Calculated properties

crystal	space group	system	functional	remark	result
NbMo3S4Se2Te2	P3m1	-	HSE06+D3(BJ)	-	volume 18.9 Å³/atom
ordered Zn0.25Cd0.5Hg0.25S	P-42m	-	GLLB-SC	-	mean electron mass 0.14 m_e
TiCoAl5	P4/mmm	-	GGA-PBEsol	-	lowest optical phonon at the zone centre (negative if imaginary) 194.2 cm⁻¹
CaCu2SiTe4	I-42m	-	GGA-PBEsol	-	theoretical smallest direct gap 1.223 eV
CaAg2Ga3	P6/mmm	-	r²SCAN	-	volume 19.1 Å³/atom
ordered Ba0.5Ca0.5AgAs	P-3m1	(11-20) in-plane biaxial strain of +1%	HSE	-	theoretical smallest direct gap 0.415 eV; energy relative to the unstrained cell 1.549 meV/atom; mean in-plane stress, positive in tension 0.969 GPa
W3MoS2Se6	P3m1	-	GFN1-xTB (tight binding)	doubtful: it relaxed to a cell whose proportions differ from the given one's by over 8%	theoretical band gap 1.03 eV
WTiMoS6	P3m1	-	GFN1-xTB (tight binding)	doubtful: it relaxed to a cell whose proportions differ from the given one's by over 8%; without LO-TO splitting	top optical phonon 437 cm-1